DFT results

1. amorphous InGaZnO4, O atom (bonded to 2 In and 1 Zn; 3.53 Å from the defect) at an O vacancy (charge +2; the missing O was bonded to 2 In, 1 Ga and 1 Zn; nearest metals Ga at 2.1 Å, In at 2.4 Å, Zn at 2.6 Å, In at 2.8 Å and Zn at 3.2 Å): r2SCAN (remark: such values missed their lab check; a learned potential made the glass; includes a lasting rearrangement of the glass) C_Q(¹⁷O) 5.03 MHz, EFG asymmetry parameter η 0.28
2. a-In–Ga–Zn–O with cation ratio In:Ga:Zn = 1:1:2, O atom (bonded to 1 In, 1 Ga and 1 Zn at 1.82 to 2.10 Å), no defects, quench #2: HSE06 on r²SCAN geometries (remark: such values missed their lab check; a learned potential made the glass) C_Q(¹⁷O) 4.90 MHz
3. amorphous In-Ga oxide (In:Ga = 1:5), O atom (of a hydroxyl; neighbours Ga at 1.83 Å (which has 4 O), Ga at 2.16 Å (4 O); H at 0.976 Å; 0.98 Å from the defect) at an O vacancy holding two H (charge +2; as one H on metal and a hydroxyl; the missing O was bonded to 3 Ga; nearest metals Ga at 2.0 Å, Ga at 2.2 Å, Ga at 2.6 Å, Ga at 3.2 Å and Ga at 3.4 Å): r2SCAN (remark: such values missed their lab check; a learned potential made the glass; the sign means little, as η is near 1) C_Q(¹⁷O) 6.91 MHz, EFG asymmetry parameter η 0.80
4. a-In–Ga–Zn–O with cation ratio In:Ga:Zn = 2:1:1, O atom (bonded to 3 Ga at 1.87 to 1.93 Å), no defects, quench #3: r²SCAN with semicore states (remark: such values missed their lab check; a learned potential made the glass) C_Q(¹⁷O) 4.25 MHz
5. a-In–Ga–Zn–O with cation ratio In:Ga:Zn = 3:1:2, O atom (bonded to 1 In, 1 Ga and 1 Zn at 1.89 to 2.10 Å) (the lower in coupling of 2 such), no defects, quench #5: r²SCAN with semicore states (remark: such values missed their lab check; a learned potential made the glass) C_Q(¹⁷O) -4.24 MHz
6. a-In–Ga–Zn–O with cation ratio In:Ga:Zn = 1:3:6, O atom (bonded to 1 Ga and 3 Zn; 3.05 Å from the defect) at an O vacancy holding one H (charge +1; as H on metal; the missing O was bonded to 1 In and 2 Zn; nearest metals Zn at 1.9 Å, In at 2.1 Å, Zn at 2.4 Å, Zn at 3.0 Å and Zn at 3.0 Å): r2SCAN (remark: such values missed their lab check; a learned potential made the glass) C_Q(¹⁷O) -0.59 MHz, EFG asymmetry parameter η 0.65
7. In-Ga-O in the amorphous phase (In:Ga at. ratio 3:1), O atom (bonded to 3 In and 1 Ga; to 2 In and 1 Ga without the defect; 3.61 Å from the defect) at interstitial H (charge -1; as H on metal; nearest metals In at 1.7 Å, Ga at 2.3 Å, In at 3.0 Å, Ga at 3.2 Å and Ga at 3.2 Å): r2SCAN (remark: such values missed their lab check; a learned potential made the glass; the structure isn't a minimum in HSE06; usually not the lowest form at this charge; includes a lasting rearrangement of the glass) C_Q(¹⁷O) -3.04 MHz, EFG asymmetry parameter η 0.86
8. a-In–Ga–Zn–O with cation ratio In:Ga:Zn = 2:3:1, O atom (bonded to 2 In, 1 Ga and 1 Zn at 1.83 to 2.46 Å), no defects, quench #1: r2SCAN (remark: such values missed their lab check; a learned potential made the glass; the sign means little, as η is near 1) C_Q(¹⁷O) 3.25 MHz, EFG asymmetry parameter η 0.95